DFT results

[r²SCAN+U] Mg30ZnTiO32 in P4/mmm: E_f = -2.98 eV/atom
[r²SCAN+rVV10] rubidium tetraphenylborate in I-42m: E_f = -0.04 eV/atom